Simulation summary

With DFT (r2SCAN), we obtain for ThHfCN (R3m) a magnetization M of 0.00 μB per atom.

Calculations on CdBe$_2$S$_3$ (Cmc2$_1$) with DFT (r2SCAN) yield a G of 43 GPa and a Young's modulus E of 110 GPa.